compound & symmetry & case & theory & remark & result \\
\hline
cubic GaAs & - & vanadium-on-gallium substitution, most stable configuration of each charge state & DD-r2SCAN & - & transition level above valence band (0/-1) 1.27 eV; pressure coefficient of the transition level's height above the valence band (0/-1) 15 meV/GPa; pressure coefficient of the transition level's depth below the conduction band (0/-1) 99 meV/GPa \\
rocksalt MgO & - & Co(Mg) center, charge +1, atom: Mg with 6 O at 2.08 to 2.25 Å, 4.2 Å from the defect & HSE06 ΔSCF on r2SCAN geometries & such values missed their lab check, which had only other elements; the ground state's spin is unsure; the frozen core may make Mg's shifts 10 to 20% too large & core-level Mg 2p binding-energy shift (relative to the perfect crystal) 0.47 eV \\
B2 Hf1 & No. 191 & Ti(i) diffusion & r²SCAN & - & Bader charge of Ti (at the transition state) 0.72 e; magnetic moment of Ti (at the transition state) 0 μB; relaxation volume (at the transition state) 24.4 Å³; shortest Ti-B distance (at the transition state) 1.92 Å; shortest Ti-Hf distance (at the transition state) 1.94 Å \\
OH-terminated α-cristobalite SiO2(101), 4.9 single SiOH/nm² & - & reaction O-Mn(C5H5)* + N2H4 → O-Mn(NHNH2)* + CpH (co-reactant's ligand exchange; following O-H* + MnCp2 → O-Mn(C5H5)* + CpH; the grafted Mn is bonded to one O and one OH of the surface), 1.63 nm² surface cell & RPBE//r2SCAN+rVV10 & not checked against measurements; other bonds change too; the reference surface isn't in its lowest form & reaction energy (from the separated reactants to the separated products) 0.29 eV; reaction energy (from the separated reactants to the adsorbed products, before desorption) 0.09 eV; desorption energy of the gaseous product 0.20 eV \\
the aqueous cleavage of the Si-O bond of Si(OH)3-OH by water (helped by HF) & - & 3 further explicit waters, etchant at 1 mol/L, an alternative to the lowest path found, associative path & DLPNO-CCSD(T)/CBS//B3LYP-D4 plus ωB97M-V/SMD solvation & this method missed its lab check & Gibbs energy barrier at 25 °C (largest rise from the reactants or any minimum reached first) 95.5 kJ/mol \\
non-crystalline In–Ga–Zn oxide with [In]:[Ga]:[Zn] = 4:1:1 & - & O atom (bonded to 1 In and 3 Zn at 1.92 to 2.12 Å), melt-quench model no. 7, without defects & HSE06 on r2SCAN geometries & such values missed their lab check; a learned potential made the glass & quadrupole coupling C_Q of ¹⁷O 3.60 MHz \\
a-In-Zn-O (cation ratio In:Zn = 2:1) & - & O atom (of a hydroxyl; neighbours Zn at 2.00 Å (which has 4 O), Zn at 2.08 Å (5 O), In at 2.30 Å (6 O); H at 0.976 Å; 0.98 Å from the defect) at interstitial H (charge -1; as a hydroxyl; nearest metals Zn at 2.4 Å, Zn at 2.5 Å, In at 2.7 Å, In at 2.8 Å and In at 3.0 Å) & LAK ΔSCF on r2SCAN geometries & a learned potential made the glass; metals trap two of the electrons, and in HSE06 such forms are almost never as stable as charge +1; includes a lasting rearrangement of the glass; without the cell's charged background, about 0.2 eV higher per unit of positive charge & core-level O 1s binding-energy shift (relative to its element's mean in the defect-free film) 1.29 eV \\
β-phase ZrF4(100) with a single added ZrF4 unit & - & reaction Zr(CO)* + 4 F* → ZrF4(CO)(g) at the added Zr atom (originally bonded to 6 F), 1.54 nm² surface cell & RPBE//r2SCAN+rVV10 & not checked against measurements & desorption energy of the etch product -0.18 eV \\